| Crystal | Symmetry | Functional | Remark | E_mix (ref. Ba₂SiO₄ and Pb₂SiO₄, both Pnma) [meV per atom] |
|---|---|---|---|---|
| monoclinic Pb₇BaSi₄O₁₆ | Pm | DFT (PBEsol) | doubtful: the cell and its end members may not have kept one structure | -5.368 |
| monoclinic Pb₅Ba₃Si₄O₁₆ | Pm | MACE-MPA-0 (machine-learned potential) | doubtful: the cell and its end members may not have kept one structure | -12.79 |